DFT results

We ran DFT-r2SCAN on the asymmetric 33.3° tilt grain boundary about [111], (-1 7 -6)/(-2 3 -1) in fcc Cu and found that its largest void radius, taken to atomic centers with no atomic radius subtracted is 1.92 angstrom.

When the Σ3 (112)[1-10] symmetric tilt grain boundary in bcc Nb is calculated with DFT-r2SCAN, the radius of the largest empty sphere, measured to the nearest atom center is 1.90 angstrom.

We ran DFT-r2SCAN on the asymmetric 46.4° grain boundary (12 -11 5)/(16 -3 -5) (Σ29) in fcc Ir and found that its largest void radius, taken to atomic centers with no atomic radius subtracted is 2.24 angstrom.

We ran DFT-r2SCAN on the asymmetric 27.8° grain boundary (2 -8 7)/(-10 4 1) (Σ13) in CsCl-type RhAl (remark: a lower structure may exist) and found that its largest void radius, taken to atomic centers with no atomic radius subtracted is 2.30 angstrom.

We ran DFT-r2SCAN on the asymmetric 54.0° grain boundary (-2 -11 8)/(-4 -1 2) (Σ63) in fcc Rh and found that its largest void radius, taken to atomic centers with no atomic radius subtracted is 2.08 angstrom.

When the asymmetric 40.5° grain boundary (5 -14 3)/(-5 -13 6) (Σ23) in CsCl-type NiAl is calculated with DFT-r2SCAN, the largest void radius, taken to atomic centers with no atomic radius subtracted is 2.06 angstrom.

We ran DFT-r2SCAN on the (31-43) twin boundary in hcp Os and found that its radius of the largest empty sphere, measured to the nearest atom center is 2.19 angstrom.

We ran DFT-r2SCAN on the asymmetric 34.3° tilt grain boundary about [110], (-6 6 5)/(1 -1 -3) in CsCl-type RuAl and found that its largest void radius, taken to atomic centers with no atomic radius subtracted is 2.15 angstrom.

We ran DFT-r2SCAN on the Σ25 (430)[001] symmetric tilt grain boundary in fcc Au (remark: may depend on the cell's size) and found that its radius of the largest empty sphere, measured to the nearest atom center is 2.32 angstrom.

We ran DFT-r2SCAN on the antiphase boundary on (0 0 1) with displacement vector 1/2[1 0 0] in fluorite AuAl2 and found that its largest void radius, taken to atomic centers with no atomic radius subtracted is 2.61 angstrom.

When the Σ33 (714)[11-2] symmetric tilt grain boundary in bcc Mo is calculated with DFT-r2SCAN, the radius of the largest empty sphere, measured to the nearest atom center is 2.18 angstrom.

We ran DFT-r2SCAN on the Σ19 (32-50)[0001] symmetric tilt grain boundary in hcp Zr (remark: r2SCAN puts another bulk phase lower; a lower structure may exist; may depend on the cell's size) and found that its radius of the largest empty sphere, measured to the nearest atom center is 2.31 angstrom.

When the Σ83 (119)[1-10] symmetric tilt grain boundary in fluorite NiSi2 is calculated with DFT-r2SCAN, the radius of the largest empty sphere, measured to the nearest atom center is 2.56 angstrom.

We ran DFT-r2SCAN on the bcc Ta Σ13(510)[001] symmetric tilt GB and found that its radius of the largest empty sphere, measured to the nearest atom center is 2.36 angstrom.

When the Σ11 (332)[1-10] symmetric tilt grain boundary in bcc Fe is calculated with DFT-r2SCAN (remark: r2SCAN probably overstates its magnetism), the radius of the largest empty sphere, measured to the nearest atom center is 1.83 angstrom.

We ran DFT-r2SCAN on the (103)[010] symmetric tilt GB in C11b-structured MoSi$_{2}$ and found that its radius of the largest empty sphere, measured to the nearest atom center is 1.75 angstrom.